{"compound": "ZnGeN2", "space_group": "P-6m2, No. 187", "system": "constrained to the ZnSiN2 lattice", "method": "PBE+D3(BJ)", "average DOS within approximately ±0.2 eV of the Fermi level [states/eV per atom]": 0.274, "average vF [10⁵ m/s]": 4.250}
{"compound": "VHf2NbC4", "space_group": "Pmmm, No. 47", "system": "under biaxial strain of -2% in the (001) plane", "method": "TPSS", "average DOS within approximately ±0.2 eV of the Fermi level [states/eV per atom]": 0.367}
{"compound": "ScCo4Si", "space_group": "P-6m2, No. 187", "method": "DFT-PBE", "average DOS within approximately ±0.2 eV of the Fermi level [states/eV per atom]": 1.167, "spin polarization near the Fermi level [%]": -60.31, "largest on-site spin moment [μ_B]": 1.407}
{"compound": "CoIr2Si6", "space_group": "P-3m1", "system": "-2% uniaxial strain along [1-100]", "method": "optB86b-vdW", "average DOS within approximately ±0.2 eV of the Fermi level [states/eV per atom]": 0.328, "energy relative to the unstrained structure [meV/atom]": 2.286, "uniaxial normal stress (compression negative) [GPa]": -2.334}
{"compound": "EuAgO2", "space_group": "R-3m, No. 166", "method": "DFT (LDA)", "average DOS within approximately ±0.2 eV of the Fermi level [states/eV per atom]": 1.233, "average vF [10⁵ m/s]": 0.853, "spin polarization near the Fermi level [%]": 100, "largest on-site spin moment [μ_B]": 6.078}
{"compound": "PdNiGe2", "space_group": "Pmn21, No. 31", "method": "DFT-PBEsol", "average DOS within approximately ±0.2 eV of the Fermi level [states/eV per atom]": 0.263}
{"compound": "Co2Ag", "space_group": "P-3m1, No. 164", "method": "LDA (VWN)", "average DOS within approximately ±0.2 eV of the Fermi level [states/eV per atom]": 0.729, "average vF [10⁵ m/s]": 3.935, "spin polarization near the Fermi level [%]": -55.23, "largest on-site spin moment [μ_B]": 1.709}
{"compound": "C15b MgCu4Sn", "system": "[110] axis strained uniaxially by +1%", "method": "DFT (LDA)", "average DOS within approximately ±0.2 eV of the Fermi level [states/eV per atom]": 0.148}